Within GGA-PBEsol, Ba2SmZrO6 (C2/m) is found to have a mean distance from the Sm site to its 6 nearest neighbours of 2.205 Å.